Compound; Space group; Method; Volume [A^3/atom]
Hg1 Sb1 Tl1; P63/mmc; r²SCAN+rVV10; 30.4